crystal & symmetry & case & method & remark & result & observed \\
\hline
W$_{6}$Ta & #139 & biaxially strained by -0.75% in the (001) plane & GFN1-xTB (tight binding) & - & strain energy E$_{s}$ 2.821 meV/atom; average in-plane normal stress (+ tensile, − compressive) -3.519 GPa & - \\
GaLuO$_{3}$ & #194 & - & LAK & - & direction-averaged hole mass m$_{h}$ (harmonic mean) 1.123 mₑ & - \\
NiMnCoFe$_{3}$ & #99 & - & LDA (VWN) & doubtful & magnetization M 0.6 μ_B/atom & - \\
PbCuLa & #194 & - & PET-OMat-S (machine-learned potential) & - & V/N 26 Å^3/atom & - \\
CuO & - & free-standing 2D crystal & rVV10 & - & average DOS within approximately ±0.2 eV of the Fermi level 0.499 states/eV per atom & - \\
HfNbIr$_2$O$_8$ & C2/m, no. 12 & - & MS2 & - & average DOS within approximately ±0.4 eV of the Fermi level 0.279 states/eV per atom & - \\
Ta2Nb2CN3 & P-6m2 & - & r2SCAN & doubtful & average DOS within approximately ±0.2 eV of the Fermi level 0.361 states/eV per atom & - \\
AgYO$_{2}$ & #194 & biaxially strained by +1.2% in the (0001) plane & PBE & - & static ε$_{r}$ 11 & - \\
In2Ga2P3Sb & Amm2 & +2% biaxial strain in the (010) plane & PBEsol & - & V/N 25 Å^3/atom & - \\
In2GaAlN4 & Pm & +2% uniaxial strain along [010] & HSE06@PBE & - & calculated lowest direct band-gap energy E$_{dir}$ 1.670 eV & - \\
NaSbCl2I2 & P3m1 & at 3 GPa & HSE06@PBE & - & calculated lowest direct band-gap energy E$_{dir}$ 2.387 eV & - \\
NaLiCr2F8 & Immm & - & HSE06 & - & highest spin magnetic moment among all atomic sites 2.392 Bohr magnetons & - \\
Ru$_{3}$Mo$_{2}$ & #164 & under 10 GPa & PBE & - & average DOS within approximately ±0.2 eV of the Fermi level 0.955 states/eV per atom & - \\
ZrHfPb$_{2}$O$_{6}$ & #123 & under 16 GPa & PBE & - & calculated VBM–CBM gap 2.5 eV & - \\
CuAl$_{2}$ & #164 & biaxially strained by -1.2% in the (0001) plane & LDA & - & average DOS within approximately ±0.2 eV of the Fermi level 0.224 states/eV per atom; mean magnitude of the group velocity on the Fermi surface 10.95 10⁵ m/s & - \\
Na$_{2}$O & #225 & under uniaxial strain of -2.4% in the [111] direction & B3LYP & - & calculated VBM–CBM gap 3.7 eV & - \\
HfS$_{2}$ & #137 & - & LDA & - & lowest zone-centre optic mode frequency (negative when imaginary) -64.88 cm-1 & - \\
sibirskite (CaHBO$_{3}$) & - & - & PBE & doubtful & direction-averaged hole mass m$_{h}$ (harmonic mean) 3.175 mₑ & - \\
CuCo & #166 & - & SevenNet-l3i5 (machine-learned potential) & - & heat of formation 0.1 eV per atom & - \\
LiZnPS4 & I-4 & at 1 GPa & PBE & - & static ε$_{r}$ 8 & - \\
AlIn$_{3}$N$_{4}$ & #6 & - & r2SCAN+SOC & - & V/N 14 Å^3/atom & - \\
TaY$_{2}$AsO$_{8}$ & #8 & - & PBE & - & V/N 12 Å^3/atom & - \\
beta-Si$_{3}$N$_{4}$ & - & under uniaxial strain of +3.6% in the [1-100] direction & GFN1-xTB (tight binding) & - & calculated VBM–CBM gap 4.6 eV & unstrained Si3N4 (amorphous): band gap = 5.0 eV (298 K) \\
Pb$_{3}$AgAu & #5 & under uniaxial strain of -4.5% in the [001] direction & r2SCAN & - & average DOS within approximately ±0.2 eV of the Fermi level 0.395 states/eV per atom; σ$_{uniaxial}$ (tensile > 0) 0.288 GPa & - \\
SiGe5N8 & Pm & +0.8% uniaxial strain along [010] & PBE & - & longest N bond length in the first coordination shell 1.888 angstrom; average strain perpendicular to the loading direction -0.155 % & - \\
Sn$_{2}$NiAg$_{5}$ & #59 & biaxially strained by +1.6% in the (100) plane & PET-OMat-S (machine-learned potential) & - & strain energy E$_{s}$ 2.402 meV/atom; average in-plane normal stress (+ tensile, − compressive) 1.286 GPa & - \\
ReMoSe$_{4}$ & - & free-standing 2D crystal, isotropic in-plane strain of -1.5% & PET-OMat-S (machine-learned potential) & - & strain energy E$_{s}$ 3.934 meV/atom; average in-plane stress (tensile positive) -1.380 N/m & - \\
InPO$_{3}$ & #160 & under uniaxial strain of -1.5% in the [11-20] direction & HSE06@PBE & - & calculated VBM–CBM gap 2.0 eV & - \\
Al$_{3}$CuPtRh & #47 & - & PBEsol & - & D$_{calc}$ 7.691 g/cc; average nearest-neighbor distance 2.463 angstrom; lattice constant a 2.812 angstrom; lattice parameter b 4.158 angstrom; lattice parameter c 8.170 angstrom; mean distance between the rhodium site and the 8 closest atoms 2.527 angstrom & - \\
In$_{2}$SeS & #160 & - & LDA & - & calculated VBM–CBM gap 0.2 eV & - \\
cubic In$_{2}$Ge$_{2}$O$_{7}$ & - & under 4 GPa & PBEsol & - & effective mass of electrons 0.20 mₑ & - \\
chalcopyrite LiInSe2 & I-42d & - & PBE & - & calculated lowest direct band-gap energy E$_{dir}$ 1.571 eV & LiInSe2 (Pna21): band gap = 2.86 eV \\